Computed values

Within DFT (PBEsol), cubic Pt3HfB (space group Pm-3m) (remark: doubtful: the cell is unstable against strain in DFT) is found to have an elastic constant C11 of 341.3 GPa, an elastic constant C12 of 172.8 GPa and an elastic constant C44 of -52.19 GPa.

Within PET-OMat-S (machine-learned potential), Ta3TiRh2 (space group P4mm) (remark: doubtful: the cell is unstable against strain in DFT) is found to have an elastic constant C11 of 193.5 GPa, an elastic constant C12 of 232.6 GPa, an elastic constant C13 of 162.9 GPa, an elastic constant C33 of 225.2 GPa and an elastic constant C44 of 78.76 GPa.

tetragonal Rh2CuTi3 (space group P4/mmm) was studied in DFT (PBEsol) (remark: doubtful: the cell is unstable against strain in DFT), where its elastic constant C11 equals 173.9 GPa, its elastic constant C12 equals 198.6 GPa, its elastic constant C13 equals 179.9 GPa, its elastic constant C33 equals 197.2 GPa and its elastic constant C44 equals 65.41 GPa.

tetragonal MgBaO2 (space group P4/nmm) was studied in SevenNet-l3i5 (machine-learned potential) (remark: doubtful: the cell is unstable against strain in DFT), where its elastic constant C11 equals 95.54 GPa, its elastic constant C12 equals 157.3 GPa, its elastic constant C13 equals 42.93 GPa, its elastic constant C33 equals 157.6 GPa and its elastic constant C44 equals 37.59 GPa.

Within PET-OMat-S (machine-learned potential), Y2Ta2GeSi (space group P4mm) is found to have an elastic constant C11 of 126.6 GPa, an elastic constant C12 of 128.1 GPa, an elastic constant C13 of 58.68 GPa, an elastic constant C33 of 166.4 GPa and an elastic constant C44 of 57.28 GPa.

ScLaAgCu (space group F-43m) was studied in PET-OMat-S (machine-learned potential), where its elastic constant C11 equals 83.54 GPa, its elastic constant C12 equals 54.39 GPa and its elastic constant C44 equals -9.55 GPa.

cubic SnInP (space group F-43m) was studied in PBEsol+D3(BJ), where its elastic constant C11 equals 41.98 GPa, its elastic constant C12 equals 59.50 GPa and its elastic constant C44 equals -44.28 GPa.

KLi2F3 (space group I4/mmm) was studied in SevenNet-l3i5 (machine-learned potential) (remark: doubtful: the cell is unstable against strain in DFT), where its elastic constant C11 equals 46.21 GPa, its elastic constant C12 equals 86.01 GPa, its elastic constant C13 equals 12.16 GPa, its elastic constant C33 equals 71.51 GPa and its elastic constant C44 equals 15.16 GPa.

tetragonal Al2RhPt2Ru (space group P-4m2) was studied in DFT (PBEsol) (remark: doubtful: the cell is unstable against strain in DFT), where its elastic constant C11 equals 155.3 GPa, its elastic constant C12 equals 192.1 GPa, its elastic constant C13 equals 176.9 GPa, its elastic constant C33 equals 218.8 GPa and its elastic constant C44 equals 12.50 GPa.

ZrPtNiZn (space group I-4m2) was studied in PET-OMat-S (machine-learned potential), where its elastic constant C11 equals 155.1 GPa, its elastic constant C12 equals 155.6 GPa and its elastic constant C44 equals 21.89 GPa.

Ba3Ta2O8 (space group R-3m) was studied in MACE-MPA-0 (machine-learned potential), where its elastic constant C11 equals 84.93 GPa, its elastic constant C12 equals 43.50 GPa, its elastic constant C13 equals 56.52 GPa, its elastic constant C33 equals 163.3 GPa and its elastic constant C44 equals -4.30 GPa.

K2ZnO2 (space group I4/mmm) was studied in PET-OMat-S (machine-learned potential), where its elastic constant C11 equals 36.69 GPa, its elastic constant C12 equals 18.05 GPa, its elastic constant C13 equals 19.25 GPa, its elastic constant C33 equals 79.49 GPa and its elastic constant C44 equals -2.50 GPa.

Within PET-OMAD-S (machine-learned potential), rhombohedral Pt3SiGe4 (space group R3m) is found to have an elastic constant C11 of 110.3 GPa, an elastic constant C12 of 133.5 GPa, an elastic constant C13 of 78.73 GPa, an elastic constant C33 of 92.97 GPa and an elastic constant C44 of 11.74 GPa.

Within PET-MAD-S 1.6 (machine-learned potential), Pt4Sb (space group I4/m) (remark: doubtful: the cell is unstable against strain in DFT) is found to have an elastic constant C11 of 198.2 GPa, an elastic constant C12 of 171.5 GPa, an elastic constant C13 of 150.2 GPa, an elastic constant C33 of 192.2 GPa and an elastic constant C44 of 34.70 GPa.

Within DFT (PBEsol), tetragonal SnPb2GeP4 (space group I-4) (remark: doubtful: the cell is unstable against strain in DFT) is found to have an elastic constant C11 of 111.4 GPa, an elastic constant C12 of 60.14 GPa, an elastic constant C13 of 35.17 GPa, an elastic constant C33 of 33.98 GPa and an elastic constant C44 of 14.71 GPa.

Within PET-OMat-S (machine-learned potential), hexagonal SnInAg (space group P63mc) is found to have an elastic constant C11 of 48.88 GPa, an elastic constant C12 of 48.97 GPa, an elastic constant C13 of 36.30 GPa, an elastic constant C33 of 50.97 GPa and an elastic constant C44 of 10.83 GPa.

cubic Ga7Cu (space group Fm-3m) was studied in PET-OMat-S (machine-learned potential), where its elastic constant C11 equals 58.61 GPa, its elastic constant C12 equals 59.45 GPa and its elastic constant C44 equals 3.62 GPa.

trigonal GeSn6C (space group P3m1) was studied in GFN1-xTB (tight binding), where its elastic constant C11 equals 59.04 GPa, its elastic constant C12 equals 65.30 GPa, its elastic constant C13 equals 56.09 GPa, its elastic constant C33 equals 140.3 GPa and its elastic constant C44 equals 11.81 GPa.

Within DFT (PBEsol), FrBiBr6 (space group R-3) is found to have an elastic constant C11 of 17.52 GPa, an elastic constant C12 of 6.54 GPa, an elastic constant C13 of 9.80 GPa, an elastic constant C33 of 31.80 GPa and an elastic constant C44 of -0.65 GPa.

hexagonal Zn2Mo2C (space group P63/mmc) was studied in PET-OMAD-S (machine-learned potential) (remark: doubtful: the cell is unstable against strain in DFT), where its elastic constant C11 equals 167.2 GPa, its elastic constant C12 equals 69.59 GPa, its elastic constant C13 equals 99.74 GPa, its elastic constant C33 equals 257.4 GPa and its elastic constant C44 equals -2196 GPa.

Within DFT (PBEsol), trigonal Hf3GeSn2 (space group P3m1) (remark: doubtful: the cell is unstable against strain in DFT) is found to have an elastic constant C11 of 68.11 GPa, an elastic constant C12 of 68.27 GPa, an elastic constant C13 of 86.73 GPa, an elastic constant C33 of 169.4 GPa and an elastic constant C44 of -501.1 GPa.

Tl2CaGeS4 (space group I-42m) was studied in PET-MAD-S 1.6 (machine-learned potential) (remark: doubtful: the cell is unstable against strain in DFT), where its elastic constant C11 equals 47.34 GPa, its elastic constant C12 equals 11.37 GPa, its elastic constant C13 equals 18.55 GPa, its elastic constant C33 equals 73.72 GPa and its elastic constant C44 equals -2.30 GPa.

Within DFT (PBEsol), Ti3Cu (space group I4/mmm) (remark: doubtful: the cell is unstable against strain in DFT) is found to have an elastic constant C11 of 120.5 GPa, an elastic constant C12 of 164.1 GPa, an elastic constant C13 of 97.53 GPa, an elastic constant C33 of 181.2 GPa and an elastic constant C44 of 50.69 GPa.

Within SevenNet-0 (machine-learned potential), cubic Zn4MoTa (space group F-43m) is found to have an elastic constant C11 of 228.7 GPa, an elastic constant C12 of 138.8 GPa and an elastic constant C44 of -9.06 GPa.

Within PET-OMat-S (machine-learned potential), cubic PdSi2 (space group Fm-3m) is found to have an elastic constant C11 of 144.7 GPa, an elastic constant C12 of 139.1 GPa and an elastic constant C44 of -2.31 GPa.

tetragonal Au2NbTaLa (space group I-4m2) was studied in PET-OMAD-S (machine-learned potential) (remark: doubtful: the cell is unstable against strain in DFT), where its elastic constant C11 equals 75.49 GPa, its elastic constant C12 equals 166.7 GPa, its elastic constant C13 equals 87.03 GPa, its elastic constant C33 equals 167.7 GPa and its elastic constant C44 equals 47.79 GPa.

Within PET-OMat-S (machine-learned potential), Li2LaS3 (space group P-3m1) is found to have an elastic constant C11 of 78.78 GPa, an elastic constant C12 of 36.57 GPa, an elastic constant C13 of 26.08 GPa, an elastic constant C33 of 45.06 GPa and an elastic constant C44 of -28.39 GPa.

rhombohedral Zn3CdGeO6 (space group R3m) was studied in DFT (PBEsol) (remark: doubtful: the cell is unstable against strain in DFT), where its elastic constant C11 equals 127.1 GPa, its elastic constant C12 equals 180.6 GPa, its elastic constant C13 equals 115.0 GPa, its elastic constant C33 equals 246.7 GPa and its elastic constant C44 equals 27.57 GPa.

Within PET-OMat-S (machine-learned potential), rhombohedral AlIn4NSb4 (space group R3m) is found to have an elastic constant C11 of 39.38 GPa, an elastic constant C12 of 52.23 GPa, an elastic constant C13 of 25.90 GPa, an elastic constant C33 of 83.00 GPa and an elastic constant C44 of 15.55 GPa.

rhombohedral TiSrCl6 (space group R-3m) was studied in PET-MAD-S 1.6 (machine-learned potential), where its elastic constant C11 equals 5.64 GPa, its elastic constant C12 equals 2.99 GPa, its elastic constant C13 equals 6.44 GPa, its elastic constant C33 equals 71.91 GPa and its elastic constant C44 equals 3.97 GPa.

rhombohedral HgCaBr2 (space group R-3m) was studied in PET-OMAD-S (machine-learned potential), where its elastic constant C11 equals 20.31 GPa, its elastic constant C12 equals 4.43 GPa, its elastic constant C13 equals 1.10 GPa, its elastic constant C33 equals 9.94 GPa and its elastic constant C44 equals -0.09 GPa.

Within PET-OMat-S (machine-learned potential), cubic GaRh2Ge (space group Fm-3m) is found to have an elastic constant C11 of 145.4 GPa, an elastic constant C12 of 186.1 GPa and an elastic constant C44 of 46.05 GPa.